[r2SCAN] Y2AsSe [P4/mmm, #123]: modulus of rigidity = 55 GPa, E = 135 GPa
[r2SCAN] η-AuSn4 [Ccce]: modulus of rigidity = 16 GPa, E = 45 GPa; vs experiment: AuSn4 (Aea2): Young's modulus 71 GPa (polycrystal, bulk cast sample, annealed, ultrasonic resonance)
[r2SCAN] Ca2CuGe2 [C2/m, #12]: modulus of rigidity = 44 GPa, E = 107 GPa
[r2SCAN] Ac4AsTe3 [Cmmm]: modulus of rigidity = 28 GPa, E = 72 GPa